DFT results

r²SCAN gives ZnNiN (P4/mmm) (constrained to the MgNiN lattice) (remark: doubtful: the average over energy may be far from the value at the Fermi level itself, and can even change the other way) a DOS near E_F (about ±0.2 eV) of 0.483 states/eV per atom.